[r2SCAN-D4//ωB97X-D3(BJ)] the gas-phase dissociative electron attachment e⁻ + MgCl → Mg + Cl⁻ (remark: not checked against measurements): thermodynamic threshold energy at 0 K = -0.04 eV
[ωB97M-V//ωB97X-D3(BJ)] Cl-loss channel forming CuBr⁻ in DEA to gaseous CuClBr (remark: not checked against measurements; the double hybrid and the other functionals disagree): thermodynamic threshold energy at 0 K = 1.21 eV
[HSE06 on r2SCAN geometries] amorphous gallium-zinc oxide (1:5 Ga:Zn), Zn atom (bonded to 4 O; to 5 O without the defect; 3.46 Å from the defect) at an O vacancy (charge 0; the missing O was bonded to 4 Zn; nearest metals Zn at 1.4 Å, Zn at 1.9 Å, Zn at 1.9 Å, Ga at 3.3 Å and Zn at 3.5 Å) (remark: such values missed their lab check; a learned potential made the glass): ⁶⁷Zn quadrupolar coupling constant C_Q = 21.5 MHz
[r2SCAN+rVV10] Ni adatom on a free-standing 1H-MoSe₂ monolayer containing a single top-layer Se vacancy, adsorption site on approach from below: Bader charge on the Ni atom = 0.26 e, Hirshfeld moment on Ni = 0.00 Bohr magnetons, total magnetization = 0 Bohr magnetons, nearest-neighbor Ni–Se distance = 2.20 Å, nearest-neighbor Ni–Mo distance = 2.55 Å
[RPBE on rescaled rev-vdW-DF2 geometries] outward diffusion of H at the Ru/Si-terminated CsCl-type RuSi(110) surface, 1.4 H atoms/nm², from its most stable site up to 2.15 Å deep to that on the surface (remark: not checked against measurements): overall classical barrier height (ZPE excluded) = 0.03 eV
[r2SCAN-D4//ωB97X-D3(BJ)] gaseous Ni(CO)2(thf), name: dicarbonyl(tetrahydrofuran)nickel (remark: not checked against measurements; the double hybrid and the other functionals disagree): ionization energy without geometry relaxation = 7.48 eV, IE_ad = 7.02 eV, adiabatic EA (anion relaxes to weakly associated fragments) = 0.17 eV, anion VDE (anion is a weakly bound complex of fragments) = 1.20 eV
[RPBE//rev-vdW-DF2] Al(C₂H₅)₃F adsorbate on γ-phase TiAl(110) with Al termination (remark: the same calculation in rev-vdW-DF2 missed its lab check): E_form using solid Al and CH₄, HF and H₂ gases as references = 3.22 eV
[HSE06 ΔSCF on r2SCAN+rVV10 geometries] bare (1̄11) surface of monoclinic HfO₂, C atom (in C2H3O2; bonded to 3 H and C) of reacted acetic acid (split into C2H3O2 (on Hf) and H (on O)), adsorption density 0.76 nm⁻² (remark: not checked against measurements; other products may be lower): C 1s BE shift (reference: C attached to C and 3 H in AcOH vapor) = -1.05 eV
[RPBE//r2SCAN+rVV10] (2×1) Ge(100) with Cl on every dimer atom, one each, etch step (*Ge)2GeCl2 → the surface without it + GeCl2(g) (GeCl2 leaving; once the site has reacted with 1 HCl), cell area 1.28 nm² (remark: r2SCAN+rVV10 missed its lab check on desorption; includes the strain of a crowded layer): ΔE_rxn (to separated products) = -0.10 eV, desorption energy of the volatile product = -0.15 eV
[LAK on r2SCAN geometries] amorphous oxide with a metal composition of In:Ga:Zn = 5:1:6, O atom (bonded to 2 In and 2 Zn; 3.76 Å from the defect) at an O vacancy holding two H (charge +2; as one H on metal and a hydroxyl; the missing O was bonded to 1 In and 3 Zn; nearest metals Zn at 1.8 Å, In at 2.0 Å, Zn at 2.4 Å, Zn at 2.4 Å and In at 3.6 Å) (remark: such values missed their lab check; a learned potential made the glass; includes a lasting rearrangement of the glass): ¹⁷O quadrupole coupling constant (C_Q) = -2.56 MHz
[HSE06 on r2SCAN geometries] amorphous InGaZnO4, Ga atom (bonded to 4 O; to 5 O without the defect; 3.77 Å from the defect) at an O vacancy holding one H (charge -1; as H on metal; the missing O was bonded to 1 In and 3 Zn; nearest metals In at 1.4 Å, Zn at 2.2 Å, Zn at 2.4 Å, Zn at 3.0 Å and In at 3.2 Å) (remark: such values missed their lab check; a learned potential made the glass; metals trap two of the electrons, and in HSE06 such forms are almost never as stable as charge +1; includes a lasting rearrangement of the glass): ⁷¹Ga NMR quadrupolar coupling parameter C_Q = 28.4 MHz
[ωB97X-D3(BJ)] gaseous Rh(allyl)3⁻, doublet, rearranged, anion of: tris(allyl)rhodium: shortest Rh–C interatomic distance = 2.102 Å
[transition-state theory on optB88-vdW//r2SCAN+rVV10] clean Ru(0001), reaction Ru(tmm)(CO)3 → Ru(tmm)(CO)2* + CO* (Ru(tmm)(CO)3 = tricarbonyl(trimethylenemethane)ruthenium) at a full inhibitor layer of HCOOH (bound by HCOOH → CHO2* + ½ H2; 7.6 per nm²), 1.57 nm² surface unit cell, gas-phase pressure of 10 Pa (remark: not checked against measurements; the inhibitors move aside, over an unknown barrier; with estimated vibrations): Arrhenius parameter Ea for the rate constant from the adsorbed state at 250 °C = 2.18 eV, lg(k/s⁻¹) for the reaction starting from the adsorbed state, 250 °C = -8.6, log10 of the reverse rate constant in s⁻¹ at 250 °C = -1.6, log10 of the reactive sticking coefficient at 250 °C = -20.6
[B2GP-PLYP-D3(BJ)//ωB97X-D3(BJ)] gas-phase dissociative ionization e⁻ + GeMeBr → GeMe + Br⁺ + 2 e⁻ (remark: not checked against measurements): thermodynamic threshold energy at 0 K = 15.25 eV
[r2SCAN+rVV10] polar orthorhombic (Pca21) Hf0.5Zr0.5O2 with Al on 6.25% of the cation sites and Ta on 6.25% of the cation sites, stress-free, one quasi-random Hf14Zr14Al2Ta2O64 cell, uniform polarization reversal with the polar and spacer layers swapping roles (remark: another path to the same state is lower): V‡ per cation site = 34.93 Å³, calculated band gap (at the transition state) = 4.5 eV
[HSE06] 3C-silicon carbide [#216], silicon–carbon divacancy (VSi–VC), 3C polytype, charge 0, spin 1, about C3v symmetry, nucleus: C with 4 Si at 1.88 to 1.91 Å, 2.98 Å from the atom with the most spin, mean of 3 alike: smallest-magnitude principal value of the ¹³C hyperfine tensor = 3.87 MHz, principal ¹³C hyperfine coupling constant of intermediate magnitude = 3.93 MHz, principal ¹³C hyperfine coupling constant of largest magnitude = 8.06 MHz, part of the ¹³C hyperfine constant a_iso due to core-electron spin polarization = -1.30 MHz
[harmonic transition-state theory on rev-vdW-DF2] formation of CCCC* and C* from CCCCC* on the Ni-terminated (100) facet of δ-phase Ni₂Si (axis convention b < a < c) (remark: this method missed its lab check on barriers): log10(k1/s⁻¹), forward step, T = 200 °C = -1.0, log10(k1/s⁻¹), forward step, T = 300 °C = 1.4, log10(k1/s⁻¹), forward step, T = 400 °C = 3.1, log10 of the reverse rate coefficient in s⁻¹ per surface site at 300 °C, for unit coverages of the reacting species = 6.3
[LDA on r2SCAN+rVV10 geometries] a free-standing (100) film of 8 cation layers cut from tetragonal (P42/nmc) Hf0.5Zr0.5O2, indexed on a 3.6 × 3.6 × 5.2 Å cell, Hf and Zr in alternate planes, with 3 H2O taken up on each face per 37 Å² cell (remark: not checked against measurements; it may have no barrier to the lower form; some molecules are loosely bound and turn easily; sensitive to the arrangement of H; only metastable): abs. face-to-face vacuum-level offset = 0.01 eV
[r2SCAN+rVV10] fully strained (unrelaxed in-plane) epitaxial Ag layer on Pd(111), 1 ML (remark: the slab's magnetism may be an artefact): surface work function = 4.68 eV, d_min(first layer–Pd_sub) = 2.82 Å, Bader atomic charge averaged over the first layer = 0.05 e, unsigned Hirshfeld spin moment per atom in the outermost layer = 0.01 Bohr magnetons, d-band center of the top layer relative to the Fermi level = -4.25 eV
[ωB97M-V//ωB97X-D3(BJ)] gas-phase dissociative ionization e⁻ + tBu → Me2C=CH2 + H⁺ + 2 e⁻, parent molecule: tert-butyl radical (remark: not checked against measurements): thermodynamic threshold energy at 0 K = 14.97 eV
[rev-vdW-DF2] the reaction Mo(NH2)(PF3)* → Mo(NH)(PF3)* + H* on Mo/N-terminated β-Mo2N(001) (remark: this method missed its lab check): transition-state energy relative to the adsorbed reactant = 1.14 eV
[HSE06] zinc-blende gallium arsenide [#216], arsenic antisite on the gallium site (AsGa), charge +1, spin 1/2, about Td symmetry, nucleus: As with 4 Ga at 2.45 to 2.46 Å, 3.94 Å from the atom with the most spin, mean of 12 alike (remark: the isotropic part lacks core polarization; in a test radical the isotropic part was over 25% off the all-electron value): principal HFCC A(⁷⁵As), smallest in magnitude = 18.1 MHz, intermediate-magnitude principal value of the ⁷⁵As hyperfine tensor = 18.7 MHz, ⁷⁵As A-tensor principal value A3 (ordered by increasing magnitude) = 27.7 MHz
[LC-ωPBE-D3(BJ)/SMD//B3LYP-D4] Si–O bond cleavage in Si(OSiH₃)₂(OH)-OSiH₃ (SiO₂ cluster model) by HF with HCl in aqueous solution, associative mechanism, 3 additional explicit waters, preformed etchant complex at 1 mol/L (remark: this method missed its lab check; in ωB97M-V/SMD it lies below a neighboring minimum, so is no barrier from that side): Gibbs free energy of the second transition state (H transfer) relative to the separated reactants at 25 °C = 44.3 kJ/mol
[scalar-relativistic ωB97M-V] isolated neutral Br–Ag diatomic system, lowest state found, referenced to the free atoms (remark: not checked against measurements): interatomic potential energy U(r) at r = 0.3 Å = 9965.1 eV, interatomic potential energy U(r) at r = 0.35 Å = 6719.2 eV, interatomic potential energy U(r) at r = 0.4 Å = 4762.1 eV, interatomic potential energy U(r) at r = 0.45 Å = 3369.1 eV, interatomic potential energy U(r) at r = 0.5 Å = 2407.4 eV, interatomic potential energy U(r) at r = 0.6 Å = 1335.0 eV